DFT results

| formula | symmetry | system | method | remark | result |
|---|---|---|---|---|---|
| monoclinic HfO2 | P2_1/c | Ru(Hf) center, charge +2, spin 1, about C1 symmetry, nucleus: O with 1 Ru at 2.02 Å and 3 Hf at 2.19 to 2.31 Å, 2.02 Å from the atom with the most spin | r2SCAN on HSE06 geometries | in a test radical the isotropic part was over 25% off the all-electron value | ¹⁷O A_iso -5.29 MHz; uniaxial hyperfine constant b of the oxygen-17 nucleus (A∥ = a + 2b) 4.07 MHz |
| zinc-blende Si0.5Ge0.5 | - | V(Si)-B(Ge) pair, an ordered alloy, charge -1, spin 1, about C3v symmetry, nucleus: B with 3 Si at 2.04 Å, part of the defect, 4.22 Å from the atom with the most spin | HSE06 hybrid DFT | the ground state is unsure | ¹¹B quadrupolar coupling constant CQ 4.05 MHz; EFG asymmetry parameter η 0.00; atomic spin population (Voronoi partitioning) -0.004 electrons |
| β-Si3N4 | P63/m | Ge on Si's site, charge 0, atom: N with 2 Si at 1.72 Å and 1 Ge at 1.82 Å, 1.8 Å from the defect | r2SCAN meta-GGA | - | QTAIM atomic charge of N in the ground state -2.10 e; N Bader charge variation ΔQ with respect to the perfect lattice 0.23 e |
| the gas-phase reaction SnBr4 + HF → SnFBr3 + HBr | - | - | transition-state theory on CCSD(T)//PBE0-D3(BJ) | not checked against measurements; the barrier from the reactants' complex may be much higher | log10 of the pseudo-first-order rate constant in s⁻¹ at 100 Pa of co-reactant and 200 °C -6.0; log10 of the pseudo-first-order rate constant in s⁻¹ at 100 Pa of co-reactant and 300 °C -4.3; log10 of the pseudo-first-order rate constant in s⁻¹ at 100 Pa of co-reactant and 400 °C -3.1 |
| orthorhombic TiSi | Pnma | free-standing [100] NW (diameter 0.76 nm), 20 atoms/cell, cell formula Ti10Si10, 300 K, I ∥ wire axis | r2SCAN meta-GGA | not checked against measurements; magnetic here, unlike the bulk, perhaps spuriously; functionals differ widely on its moments | G_ball 1.82 G₀; ballistic Landauer conductance per cross-sectional area G/A 0.310 ×10¹⁵ S/m²; ballistic conductance per unit area normalised by its bulk value 1.30; σ/σ_bulk in the constant relaxation time approximation with τ = τ_bulk 0.842; ratio of majority-spin to total ballistic conductance 71 % |
| cubic SiC | F-43m | nitrogen replacing carbon at the intrinsic stacking fault on the (111) plane, charge q = +1, vs. the same site in the bulk on the polar fault's lower-energy side | r2SCAN (VASP) | not checked against measurements; uncertain by about 0.01 eV from the potential step across the fault | E_site (hexagonal stacking, 0.3 Å from the fault midplane toward the anion face) 0.175 eV; E_seg (hexagonal stacking, 2.2 Å from the fault midplane toward the cation face) 0.038 eV; E_site (cubic stacking, 2.8 Å from the fault midplane toward the anion face) 0.263 eV; segregation energy in a cubic-stacked layer 4.7 Å from the fault centre towards the cation face 0.003 eV; segregation energy in a cubic-stacked layer 12.3 Å from the fault centre towards the cation face -0.001 eV |
| pristine α-MoO3(010) | - | ligand transfer O* + COCl2 → O-COCl* + Cl*, which hands Cl to a top Mo atom (originally bonded to 6 O), A = 1.29 nm² per surface cell | r2SCAN+rVV10 | the slab may be too thin | r(Cl-Mo) at the TS, bond formed 2.81 Å; r(C-O) at the TS, bond formed 1.73 Å; r(C-Cl) at the TS, bond broken 2.15 Å; lower bound on the magnitude of the transition-state imaginary frequency 393 cm^-1 |
| gaseous MoCl4(OMe)⁻ | - | triplet, anion of: tetrachloro(methoxo)molybdenum | ωB97X-D3(BJ) | - | Hirshfeld charge q(Mo) 0.57 e; lowest Hirshfeld (stockholder) charge at any one chlorine centre -0.40 e; highest net charge on an individual chlorine atom from Hirshfeld population analysis -0.29 e; Hirshfeld partial charge on the methoxido ligand -0.22 e; spin population (Hirshfeld) of the molybdenum atom 1.64; lowest Hirshfeld atomic spin density among the Cl atoms 0.05 |
| the gas-phase dissociation ZrCl3(OEt) → ZrCl2(OEt) + Cl | - | - | B2GP-PLYP-D3(BJ)//ωB97X-D3(BJ) | not checked against measurements | bond dissociation energy D_0 5.05 eV |
| dissociative electron attachment to gas-phase PO2F yielding O⁻ and POF | - | - | CCSD(T)//ωB97X-D3(BJ) | not checked against measurements | minimum energy thermochemically required for the reaction at 0 K 3.27 eV |
| one gold atom on an unsupported, defect-free monolayer of 1H-NbS2 | - | - | r2SCAN+rVV10 on rev-vdW-DF2 geometries | this method missed its lab check; noisy, as this method makes the sheet falsely magnetic | maximum binding energy over all sites, relative to the free atom (positive = bound) 1.87 eV; energy at the top of the pass-through barrier, relative to the atom far from the sheet 1.23 eV |
| diamond cubic Si | - | Zn(Si) center, uncharged, 2 unpaired e⁻ | HSE06 (partly with r2SCAN force constants) + T-matrix and Boltzmann transport | the same calculation in r2SCAN missed its lab check; leaves out scattering by the defect's spin or reorientation; rough, as its electronic state depends on the k-points | lattice thermal conductivity at 300 K for a defect concentration of 1 × 10¹⁷ cm⁻³ 173 W/m·K; lattice component of the thermal conductivity at 300 K with 1 × 10¹⁸ defects per cm³ 166 W/m·K; κph (T = 300 K, n_def = 1 × 10¹⁹ cm⁻³) 134 W/m·K; 300 K lattice thermal conductivity at a defect density of 1E20 cm-3 70.7 W/m·K |